| Crystal | Symmetry | Method | Result | expt. |
|---|---|---|---|---|
| KSrTiNbO6 | R3m | r2SCAN | volume per atom 12.5 A^3/atom | - |
| FeMnO<sub>4</sub>Y | P2/m, monoclinic | r2SCAN+U | magnetic moment 0.00 μB per atom | - |
| AlCo<sub>2</sub>Lu | Fm-3m, cubic | r2SCAN | calculated band gap 0.00 eV | - |
| Br<sub>6</sub>ClGaPb<sub>2</sub> | P1, triclinic | a fit to the RPA's screening (on r2SCAN's bands) | screening parameter 1.18 Å⁻¹ | - |
| Cs3Fe2W9O30 | P1 | r2SCAN+U | volume per atom 14.9 A^3/atom | - |
| Li3AgTe2 | Pn-3m | r2SCAN+rVV10 | volume per atom 23.3 A^3/atom | - |
| Al<sub>2</sub>Br<sub>6</sub>S<sub>6</sub>Ti<sub>3</sub> | P-31m, trigonal | r2SCAN+rVV10 | calculated band gap 0.61 eV | - |
| FeVOF6 | Ima2 | r2SCAN+U | current spin polarization along the optimal direction 0.0 %; maximum altermagnetic splitting ΔE<sub>max</sub> 0.00 eV; average altermagnetic spin splitting 0.000 eV; altermagnetic (AM) stabilisation energy ΔE = min(E<sub>non</sub>-AM) − min(E<sub>AM</sub>) -0.7 meV per magnetic atom | - |
| ClCu<sub>2</sub>F<sub>5</sub>K | Ima2, orthorhombic | r2SCAN+rVV10 | volume per atom 15.6 A^3/atom | - |
| antiperovskite NTi<sub>3</sub>Tl | - | PBE | calculated band gap 0.00 eV | - |
| Cl<sub>6</sub>CoCs<sub>2</sub>Na | Fm-3m, cubic | PBE | volume per atom 27.6 A^3/atom | - |
| AlB<sub>4</sub>Li | Immm, orthorhombic | PBE | magnetic moment 0.00 μB per atom | - |
| Nd2O3 | Pmma | r2SCAN | formation enthalpy -3.59 eV atom⁻¹ | Nd2O3 (P-3m1): formation enthalpy = -1809.4 kJ/mol (298 K) |
| antifluorite K<sub>2</sub>Se | - | PBE | magnetic moment 0.00 μB per atom | - |
| NiTm3Ge4 | P-62c, no. 190 | PBE | volume per atom 20.3 A^3/atom | - |
| GdHfI<sub>5</sub>Te | P1, triclinic | r2SCAN | ρ<sub>calc</sub> 5.32 g/cm^3; ΔE vs. competing phases 60 meV per atom; E<sub>coh</sub> 3.63 eV atom⁻¹ | - |